First-principles data

When Cd2Zn3S3Se2 (Imm2) is calculated with Stillinger-Weber (force field), the shear modulus (VRH average) is 32.62 GPa, the VRH-averaged elastic modulus E is 84.53 GPa, the Poisson's ratio from the Hill-averaged bulk and shear moduli is 0.296, the polycrystalline longitudinal sound velocity is 4.793 km/s, the polycrystalline transverse sound velocity is 2.581 km/s and the elastic Debye temperature θD is 302.1 K. We ran PET-MAD-S 1.6 (machine-learned potential) on MgAl2B2O7 (R32) and found that its shear modulus (VRH average) is 45.83 GPa, its VRH-averaged elastic modulus E is 121.7 GPa, its stiffness matrix element C11 is 256.6 GPa, its stiffness matrix element C12 is 72.54 GPa, its stiffness matrix element C13 is 46.46 GPa and its stiffness matrix element C33 is 223.6 GPa. We ran GGA-PBEsol on orthorhombic Na2AlInH8 (Amm2) and found that its shear modulus (VRH average) is 6.69 GPa, its VRH-averaged elastic modulus E is 17.36 GPa, its highest phonon frequency at q = 0 for the cell used in the calculation is 1766 cm^-1, its ΔE_mix vs. Cmcm NaInH4 and Cmcm NaAlH4 is 2.089 meV/atom, its Poisson's ratio from the Hill-averaged bulk and shear moduli is 0.297 and its polycrystalline longitudinal sound velocity is 3.425 km/s. We ran MACE-MPA-0 (machine-learned potential) on trigonal Ba3Au2Hg2As4 (P-3m1) and found that its shear modulus (VRH average) is 25.94 GPa, its VRH-averaged elastic modulus E is 65.93 GPa, its stiffness matrix element C11 is 100.1 GPa, its stiffness matrix element C12 is 33.63 GPa, its stiffness matrix element C13 is 25.90 GPa and its stiffness matrix element C33 is 69.02 GPa. We ran PET-OMAD-S (machine-learned potential) on ZrAl2Ge (I4/mmm) and found that its shear modulus (VRH average) is 67.91 GPa, its VRH-averaged elastic modulus E is 167.6 GPa, its stiffness matrix element C11 is 197.3 GPa, its stiffness matrix element C12 is 112.2 GPa, its stiffness matrix element C13 is 34.94 GPa and its stiffness matrix element C33 is 197.9 GPa. We ran Stillinger-Weber (force field) on orthorhombic Cd5S2Te3 (Imm2) and found that its shear modulus (VRH average) is 25.63 GPa, its VRH-averaged elastic modulus E is 65.40 GPa, its Poisson's ratio from the Hill-averaged bulk and shear moduli is 0.276, its polycrystalline longitudinal sound velocity is 3.853 km/s, its polycrystalline transverse sound velocity is 2.144 km/s and its elastic Debye temperature θD is 228.6 K. We ran GGA-PBEsol on trigonal Ge6SSe4Te (P3m1) and found that its shear modulus (VRH average) is 30.96 GPa, its VRH-averaged elastic modulus E is 76.49 GPa, its stiffness matrix element C11 is 114.9 GPa, its stiffness matrix element C12 is 25.45 GPa and its stiffness matrix element C13 is 29.56 GPa. We ran PET-OMat-S (machine-learned potential) on orthorhombic ZnVO3 (Cmcm) and found that its shear modulus (VRH average) is 27.51 GPa, its VRH-averaged elastic modulus E is 76.57 GPa, its Poisson's ratio from the Hill-averaged bulk and shear moduli is 0.392, its polycrystalline longitudinal sound velocity is 6.429 km/s, its polycrystalline transverse sound velocity is 2.715 km/s and its elastic Debye temperature θD is 373.8 K. We ran PET-OMat-S (machine-learned potential) on tetragonal Cs4TlI5 (I4) and found that its shear modulus (VRH average) is 3.80 GPa, its VRH-averaged elastic modulus E is 9.86 GPa, its stiffness matrix element C11 is 17.85 GPa, its stiffness matrix element C12 is 5.08 GPa, its stiffness matrix element C13 is 2.67 GPa and its stiffness matrix element C33 is 16.70 GPa. We ran GGA-PBEsol on orthorhombic Sr5CaGeO8 (Immm) and found that its shear modulus (VRH average) is 58.76 GPa, its VRH-averaged elastic modulus E is 147.0 GPa, its highest phonon frequency at q = 0 for the cell used in the calculation is 488.9 cm^-1, its ΔE_mix vs. Fm-3m Ca6GeO8 and Fm-3m Sr6GeO8 is 12.86 meV/atom, its Poisson's ratio from the Hill-averaged bulk and shear moduli is 0.251 and its polycrystalline longitudinal sound velocity is 6.136 km/s. We ran SevenNet-0 (machine-learned potential) on trigonal CaCu2Se2 (P-3m1) and found that its shear modulus (VRH average) is 12.97 GPa, its VRH-averaged elastic modulus E is 36.31 GPa, its stiffness matrix element C11 is 88.45 GPa, its stiffness matrix element C12 is 47.49 GPa, its stiffness matrix element C13 is 43.35 GPa and its stiffness matrix element C33 is 98.18 GPa. When MoNiSi2 (Cm) is calculated with MACE-MPA-0 (machine-learned potential), the shear modulus (VRH average) is 60.62 GPa, the VRH-averaged elastic modulus E is 162.4 GPa, the Poisson's ratio from the Hill-averaged bulk and shear moduli is 0.339, the polycrystalline longitudinal sound velocity is 6.041 km/s, the polycrystalline transverse sound velocity is 2.978 km/s and the elastic Debye temperature θD is 425.5 K. We ran GGA-PBEsol on rhombohedral In2Ga3Sb3As2 (R3m) and found that its shear modulus (VRH average) is 26.72 GPa, its VRH-averaged elastic modulus E is 68.40 GPa, its stiffness matrix element C11 is 89.65 GPa, its stiffness matrix element C12 is 34.83 GPa, its stiffness matrix element C13 is 28.87 GPa and its stiffness matrix element C33 is 102.0 GPa. We ran GGA-PBEsol on monoclinic Zr4Bi3AsSe4 (Cm) and found that its shear modulus (VRH average) is 45.25 GPa, its VRH-averaged elastic modulus E is 114.8 GPa, its highest phonon frequency at q = 0 for the cell used in the calculation is 231.8 cm^-1, its ΔE_mix vs. Immm ZrAsSe and Immm ZrBiSe is 9.226 meV/atom, its Poisson's ratio from the Hill-averaged bulk and shear moduli is 0.269 and its polycrystalline longitudinal sound velocity is 4.142 km/s. We ran GGA-PBEsol on monoclinic Tl2SnPbS3 (Cm) and found that its shear modulus (VRH average) is 16.55 GPa, its VRH-averaged elastic modulus E is 42.02 GPa, its highest phonon frequency at q = 0 for the cell used in the calculation is 249.7 cm^-1, its ΔE_mix vs. C2/m Tl2Pb2S3 and C2/m Tl2Sn2S3 is 0.330 meV/atom, its Poisson's ratio from the Hill-averaged bulk and shear moduli is 0.270 and its polycrystalline longitudinal sound velocity is 2.651 km/s. We ran PET-OMat-S (machine-learned potential) on monoclinic Ca2Cu2Ge2C (C2/m) and found that its shear modulus (VRH average) is 34.01 GPa, its VRH-averaged elastic modulus E is 87.00 GPa, its Poisson's ratio from the Hill-averaged bulk and shear moduli is 0.279, its polycrystalline longitudinal sound velocity is 4.792 km/s, its polycrystalline transverse sound velocity is 2.653 km/s and its elastic Debye temperature θD is 336.4 K.